First-principles data

## adsorbate-free Ir (111) facet, surface Ir atom (bonded to 9 Ir, and to N of the adsorbate; 0.2 Å above the adsorbate-free surface's top heavy atom) beside reacted ZrCp(NMe2)3 (split into C9H17N2Zr (on Ir) and C2H6N (on Ir)), coverage 0.98 per nm²
r²SCAN on r²SCAN+rVV10 geometries results
remark: other products may be lower
initial-state Bader charge of Ir (no core hole): 0.22 e
final-state Bader charge of Ir, including the core-hole charge: 0.05 e